1. (2×1)-reconstructed bare diamond(100) surface with unbuckled dimers, surface C atom (bonded to 3 C, and to C of the adsorbate; 0.1 Å above the adsorbate-free surface's top heavy atom) beside intact adsorbed acetic acid, surface concentration Γ = 0.99 nm⁻²: PBEsol ΔSCF on r2SCAN+rVV10 geometries (remark: a lower magnetic state wasn't used; at best metastable, as a reacted form is lower) C 1s binding energy (referenced to the vacuum level of the adsorbate-free surface, calibrated to one measured line) 290.48 eV, binding energy offset of the carbon 1s photoemission peak from the substrate's own peak -0.59 eV
2. surface-hydroxylated m-HfO₂(1̄11) (2.3 OH_t and 2.3 OH_br per nm²), C atom (in C9H23HfN3; bonded to 3 H and C; one of 3 alike) of the adsorbed product of the step O-Hf(NEtMe)3* + O → O-Hf(NEtMe)2(NMeCHMe)* + OH (earlier: Hf(NEtMe)4 binds at O-H and loses NEtMe as HNEtMe), surface concentration Γ = 0.76 nm⁻²: r2SCAN ΔSCF on r2SCAN+rVV10 geometries (remark: its lab check passed, but had no case like this; the product may have lower forms) C 1s binding energy (referenced to the vacuum level of the adsorbate-free surface, calibrated to one measured line) 289.77 eV
3. unfunctionalized (101̄0) face of ZnO in the wurtzite structure, C atom (bonded to 3 H and O) of intact adsorbed MeOH, surface concentration Γ = 0.75 nm⁻²: PBEsol ΔSCF on r2SCAN+rVV10 geometries C 1s binding energy (referenced to the vacuum level of the adsorbate-free surface, calibrated to one measured line) 291.67 eV
4. clean Pt(111) surface, C atom (in CH3; bonded to 3 H, and to Pt of the surface) of the adsorbed product of the step GaMe3 → GaMe2* + Me*, surface concentration Γ = 0.94 nm⁻²: PBEsol ΔSCF on r2SCAN+rVV10 geometries (remark: its lab check passed, but had no case like this; the program warned about the relaxation's electronic state; the product may have lower forms) C 1s binding energy (referenced to the Fermi level, calibrated to one measured line) 283.00 eV
5. bare (100)-oriented germanium surface with asymmetric dimers in a primitive (2×2) pattern, C atom (in C4H10AlO; bonded to H, O and 2 C) of the adsorbed product of the step AlMe2(OiPr) → AlMe(OiPr)* + Me*, surface concentration Γ = 0.78 nm⁻²: r2SCAN ΔSCF on r2SCAN+rVV10 geometries (remark: its lab check passed, but had no case like this; the product may have lower forms; less sure, as electrons probably drifted into a level that the hole pulls down) C 1s binding energy (referenced to the vacuum level of the adsorbate-free surface, calibrated to one measured line) 291.74 eV
6. clean Ru(0001) surface, C atom (in C5O5W; bonded to O and W, and to 3 Ru of the surface) of the adsorbed product of the step W(CO)6 → W(CO)5* + CO*, surface concentration Γ = 0.99 nm⁻²: PBEsol ΔSCF on r2SCAN+rVV10 geometries (remark: its lab check passed, but had no case like this; the product may have lower forms) C 1s binding energy (referenced to the Fermi level, calibrated to one measured line) 285.51 eV
7. a-Al₂O₃ (7.2 F/nm²), C atom (in CF; bonded to F, and to O and Al of the surface) of reacted CF2 (split into CF (on Al and O) and F (on Al)), surface concentration Γ = 0.90 nm⁻²: r2SCAN ΔSCF on r2SCAN+rVV10 geometries (remark: its lab check passed, but had no case like this; one small patch, and a learned potential made the glass; the surface is metastable, as it has a lower form; other products may be lower; less sure, as electrons probably drifted into a level that the hole pulls down) C 1s binding energy (referenced to the vacuum level of the adsorbate-free surface, calibrated to one measured line) 295.84 eV
8. (111)-oriented TiN with one NH on every N site of the next growth layer, C atom (bonded to 3 H and C; one of 2 alike) of intact adsorbed AlMe2(OiPr), surface concentration Γ = 1.08 nm⁻²: RPBE ΔSCF on r2SCAN+rVV10 geometries (remark: its lab check passed, but had no case like this; an idealized termination; the hole is probably overscreened in this small cell) C 1s binding energy (referenced to the Fermi level, calibrated to one measured line) 285.53 eV
9. hydroxylated m-ZrO₂(1̄11) at a bridging OH coverage of 4.5 nm⁻², C atom (bonded to 3 H and C; one of 6 alike) of intact adsorbed SiH2(NHtBu)2, surface concentration Γ = 0.75 nm⁻²: r2SCAN ΔSCF on r2SCAN+rVV10 geometries (remark: its lab check passed, but had no case like this; a bond of the surface opens) C 1s binding energy (referenced to the vacuum level of the adsorbate-free surface, calibrated to one measured line) 289.33 eV
10. clean Al(111) surface, C atom (in C2H5; bonded to 3 H and C) of reacted GaEt3 (split into C4H10Ga (on Al) and C2H5 (on Al)), surface concentration Γ = 0.91 nm⁻²: RPBE ΔSCF on r2SCAN+rVV10 geometries (remark: its lab check passed, but had no case like this; other products may be lower) C 1s binding energy (referenced to the Fermi level, calibrated to one measured line) 284.46 eV
11. OH-terminated α-cristobalite SiO₂(101) bearing 4.9 single Si–OH groups per square nanometer, C atom (in a molecule with no bond to the surface; bonded to 2 H, O and C; one of 2 alike) of intact adsorbed SiHMe(OEt)2, surface concentration Γ = 0.61 nm⁻²: PBEsol ΔSCF on r2SCAN+rVV10 geometries (remark: its lab check passed, but had no case like this) C 1s binding energy (referenced to the vacuum level of the adsorbate-free surface, calibrated to one measured line) 292.31 eV
12. bare (0001) β-Si₃N₄, C atom (bonded to H and 2 C, and to Si of the surface) of intact adsorbed Pt(MeCp)Me3, surface concentration Γ = 0.67 nm⁻²: HSE06 ΔSCF on r2SCAN+rVV10 geometries (remark: its lab check passed, but had no case like this; the surface is metastable, as it has a lower form; partly dissociated, with a bond stretched by over 18%; at best metastable, as a reacted form is lower) C 1s binding energy (referenced to the vacuum level of the adsorbate-free surface, calibrated to one measured line) 289.89 eV
13. pristine GaAs (110) facet, C atom (in C6H14N; bonded to 3 H and C; one of 4 alike) of the adsorbed product of the step SiH3(NiPr2) → SiH3* + NiPr2*, surface concentration Γ = 0.74 nm⁻²: r2SCAN ΔSCF on r2SCAN+rVV10 geometries (remark: its lab check passed, but had no case like this; the product may have lower forms) C 1s binding energy (referenced to the vacuum level of the adsorbate-free surface, calibrated to one measured line) 288.98 eV
14. pristine GaN (101̄0) facet, C atom (bonded to H, 2 C and Mg; one of 4 alike) of intact adsorbed MgCp2, surface concentration Γ = 1.01 nm⁻²: r2SCAN ΔSCF on r2SCAN+rVV10 geometries (remark: its lab check passed, but had no case like this; partly dissociated, with a bond stretched by over 18%) C 1s binding energy (referenced to the vacuum level of the adsorbate-free surface, calibrated to one measured line) 289.72 eV
15. clean Cu(111) surface, C atom (bonded to H, C and Co, and to 3 Cu of the surface) of intact adsorbed dicobalt hexacarbonyl tert-butylacetylene, surface concentration Γ = 0.67 nm⁻²: RPBE ΔSCF on r2SCAN+rVV10 geometries (remark: its lab check passed, but had no case like this; partly dissociated, with a bond stretched by over 18%) C 1s binding energy (referenced to the Fermi level, calibrated to one measured line) 283.44 eV
16. a-InGaZnO₄ (6.9 OH/nm²), C atom (in C2H7O3Sn; bonded to 3 H and O; one of 2 alike) of the adsorbed product of the step O-Sn(OMe)3* + H2O → O-Sn(OH)(OMe)2* + MeOH (earlier: Sn(OMe)4 monomer binds at O-H and loses OMe as MeOH), surface concentration Γ = 0.86 nm⁻²: PBEsol ΔSCF on r2SCAN+rVV10 geometries (remark: its lab check passed, but had no case like this; one small patch, and a learned potential made the glass; the surface is metastable, as it has a lower form; the product may have lower forms) C 1s binding energy (referenced to the vacuum level of the adsorbate-free surface, calibrated to one measured line) 290.82 eV
17. hydroxylated β-Ga₂O₃(010) at a terminal OH coverage of 5.8 nm⁻² and a bridging OH coverage of 5.8 nm⁻², C atom (in C4H10GaO; bonded to 2 H, C and Ga) of the adsorbed product of the step O-GaEt2* + N2O → O-GaEt(OEt)* + N2 (earlier: GaEt3 binds at O-H and loses Et as C2H6), surface concentration Γ = 0.73 nm⁻²: r2SCAN ΔSCF on r2SCAN+rVV10 geometries (remark: its lab check passed, but had no case like this; the product may have lower forms) C 1s binding energy (referenced to the vacuum level of the adsorbate-free surface, calibrated to one measured line) 289.66 eV
18. Si(100)-(2×1), with one H on each dimer atom, C atom (in C8H18N2Ni; bonded to H, N and 2 C; one of 2 alike) of the adsorbed product of the step Si-H* + Ni(iPr-amd)2 → Si-Ni(iPr-amd)* + HiPr-amd (iPr-amd = N,N'-diisopropylacetamidinato), coverage 0.85 per nm²: r2SCAN ΔSCF on r2SCAN+rVV10 geometries (remark: its lab check passed, but had no case like this; the product may have lower forms) C 1s binding energy (referenced to the vacuum level of the adsorbate-free surface, calibrated to one measured line) 290.59 eV
19. bare Si₀.₅Ge₀.₅(100) in the p(2×2) buckled-dimer reconstruction, C atom (in C4H10AlO; bonded to H, O and 2 C) of reacted AlMe2(OiPr) (split into C4H10AlO (on Ge and Si) and CH3 (on Si)), surface concentration Γ = 0.82 nm⁻²: PBEsol ΔSCF on r2SCAN+rVV10 geometries (remark: its lab check passed, but had no case like this; one random arrangement of the alloy; other products may be lower; less sure, as electrons probably drifted into a level that the hole pulls down) C 1s binding energy (referenced to the vacuum level of the adsorbate-free surface, calibrated to one measured line) 292.06 eV
20. bare AlN(10-10), C atom (in C2H5; bonded to 2 H and C, and to Al of the surface) of reacted AlEt3 (split into C4H10Al (on Al and N) and C2H5 (on Al)), coverage 1.08 per nm²: PBEsol ΔSCF on r2SCAN+rVV10 geometries (remark: its lab check passed, but had no case like this; other products may be lower) C 1s binding energy (referenced to the vacuum level of the adsorbate-free surface, calibrated to one measured line) 288.39 eV
21. clean Ta(110) surface, C atom (bonded to 3 F and C; one of 2 alike) of intact adsorbed hexafluoroacetylacetone (enol), surface concentration Γ = 0.81 nm⁻²: RPBE ΔSCF on r2SCAN+rVV10 geometries (remark: its lab check passed, but had no case like this) C 1s binding energy (referenced to the Fermi level, calibrated to one measured line) 291.37 eV
22. clean anatase TiO₂(101), C atom (bonded to H and 2 C; one of 3 alike) of intact adsorbed pyridine, surface concentration Γ = 0.86 nm⁻²: HSE06 ΔSCF on r2SCAN+rVV10 geometries C 1s binding energy (referenced to the vacuum level of the adsorbate-free surface, calibrated to one measured line) 290.97 eV
23. clean W(110) surface, C atom (bonded to H and 2 C, and to W of the surface; C-C 1.44 to 1.47 Å, C-surface W 2.19 Å; one of 2 alike) of intact adsorbed benzaldehyde, surface concentration Γ = 0.88 nm⁻²: r2SCAN ΔSCF on r2SCAN+rVV10 geometries (remark: its lab check passed, but had no case like this) C 1s binding energy (referenced to the Fermi level, calibrated to one measured line) 283.89 eV
24. clean Co(0001) surface, C atom (bonded to H, 2 C and Mo; C-C 1.45 to 1.46 Å, C-Mo 2.23 Å) of intact adsorbed Mo(C6H6)2, surface concentration Γ = 1.19 nm⁻²: RPBE ΔSCF on r2SCAN+rVV10 geometries (remark: its lab check passed, but had no case like this; partly dissociated, with a bond stretched by over 18%) C 1s binding energy (referenced to the Fermi level, calibrated to one measured line) 283.78 eV
25. monoclinic HfO₂(001) slab confined between the (001) faces of two TaN electrodes, added C atom (bonded to 1 Ta at 1.95 Å and 3 Hf at 2.19 to 2.37 Å; 2.2 Å into the monoclinic HfO2(001) from the electrode's outer plane) at C on O's site (2.2 Å into the monoclinic HfO2(001) from the electrode's outer plane) in a stack: LAK ΔSCF on r2SCAN geometries (remark: atoms' shifts narrowly missed their lab check; one small model of the interface; the stack has a lower, rebuilt form; the oxide's binding energies are probably too high) C 1s BE (vs. EF, calibrated to one measured line) 281.68 eV
26. a-Si₂N₂O whose surface holds 1.7 NH₂, 3.4 OH and 3.4 NH per nm², C atom (bonded to O and 2 C, and to N of the surface) of intact adsorbed acetone, surface concentration Γ = 0.85 nm⁻²: PBEsol ΔSCF on r2SCAN+rVV10 geometries (remark: its lab check passed, but had no case like this; one small patch, and a learned potential made the glass; the surface is metastable, as it has a lower form) C 1s binding energy (referenced to the vacuum level of the adsorbate-free surface, calibrated to one measured line) 292.70 eV
27. bare Mo(110), C atom (bonded to 3 H and C; one of 8 alike) of intact adsorbed Hf(OiPr)4, coverage 0.65 per nm²: r2SCAN ΔSCF on r2SCAN+rVV10 geometries (remark: its lab check passed, but had no case like this) C 1s binding energy (referenced to the Fermi level, calibrated to one measured line) 284.88 eV
28. bare NiSi (010) substrate (Pnma axes, b < a, c), C atom (bonded to 3 H and Si; one of 6 alike) of intact adsorbed SiMe3(NHSiMe3), surface concentration Γ = 0.44 nm⁻²: RPBE ΔSCF on r2SCAN+rVV10 geometries (remark: its lab check passed, but had no case like this; the thin slab distorts; the surface is metastable, as it has a lower form; at best metastable, as a reacted form is lower) C 1s binding energy (referenced to the Fermi level, calibrated to one measured line) 284.11 eV
29. bare Pd(111), C atom (in C6H14NSi; bonded to H, N and 2 C; one of 2 alike) of reacted SiH3(NiPr2) (split into C6H14NSi (on Pd) and 3 × H (on Pd)), coverage 0.95 per nm²: RPBE ΔSCF on r2SCAN+rVV10 geometries (remark: its lab check passed, but had no case like this; other products may be lower; the hole is probably overscreened in this small cell; a charge-transfer final state, so the main line may lie higher) C 1s binding energy (referenced to the Fermi level, calibrated to one measured line) 285.85 eV
30. bixbyite (Ia-3) Y₂O₃ with a hydroxylated (111) face carrying bridging OH at an areal density of 3.1 nm⁻², C atom (in C2H5S; bonded to 3 H and C) of reacted EtSH (split into C2H5S (on Y) and H (on O)), surface concentration Γ = 0.52 nm⁻²: HSE06 ΔSCF on r2SCAN+rVV10 geometries (remark: its lab check passed, but had no case like this; other products may be lower) C 1s binding energy (referenced to the vacuum level of the adsorbate-free surface, calibrated to one measured line) 289.14 eV
31. hydroxylated (0001) surface of hexagonal La₂O₃ with 10.0 OH groups per nm², C atom (in C4H12N2Ti; bonded to 3 H and N; one of 4 alike) of the adsorbed product of the step O-H* + O-Ti(NMe2)3* → (O)2Ti(NMe2)2* + HNMe2 (earlier: Ti(NMe2)4 binds at O-H and loses NMe2 as HNMe2), surface concentration Γ = 0.83 nm⁻²: r2SCAN ΔSCF on r2SCAN+rVV10 geometries (remark: its lab check passed, but had no case like this; one of several forms of this termination; the surface is metastable, as it has a lower form; the product may have lower forms; a little less sure, as it converged slowly) C 1s binding energy (referenced to the vacuum level of the adsorbate-free surface, calibrated to one measured line) 289.76 eV